Calculated properties

With DFT-PBEsol, we obtain for ordered AlP0.375As0.625 (Pm) (remark: without LO-TO splitting) an ω_max(Γ) of 434 cm⁻¹.